DFT results

Formula, System, Method, Remark, Result
amorphous Ga2O3, "O atom (bonded to 3 Ga; 2.35 Å from the defect) at interstitial H (charge -1; as H on metal; nearest metals Ga at 1.7 Å, Ga at 1.8 Å, Ga at 2.6 Å, Ga at 3.2 Å and Ga at 3.4 Å)", HSE06 on r²SCAN geometries, such values missed their lab check; a learned potential made the glass; usually not the lowest form at this charge, quadrupole coupling C_Q of ¹⁷O 5.78 MHz
amorphous oxide with a metal composition of In:Ga:Zn = 2:1:1, "O atom (bonded to 2 In, 1 Ga and 1 Zn at 1.85 to 2.46 Å), quenched structure 6, no defects", r²SCAN, such values missed their lab check; a learned potential made the glass, quadrupole coupling C_Q of ¹⁷O -2.04 MHz; field-gradient asymmetry η 0.79
amorphous oxide with a metal composition of In:Ga:Zn = 3:1:2, "O atom (bonded to 3 In at 2.13 to 2.18 Å), quenched structure 2, no defects", r²SCAN, such values missed their lab check; a learned potential made the glass, quadrupole coupling C_Q of ¹⁷O 5.97 MHz; field-gradient asymmetry η 0.36
amorphous Ga-Zn oxide (Ga:Zn = 5:1), "O atom (bonded to 2 Ga and 1 Zn; 3.69 Å from the defect) at an O vacancy holding one H (charge -1; as H on metal; the missing O was bonded to 3 Ga; nearest metals Ga at 1.5 Å, Ga at 1.7 Å, Ga at 1.9 Å, Ga at 3.3 Å and Ga at 3.5 Å)", HSE06 on r²SCAN geometries, "such values missed their lab check; a learned potential made the glass; metals trap two of the electrons, and in HSE06 such forms are almost never as stable as charge +1", quadrupole coupling C_Q of ¹⁷O 6.13 MHz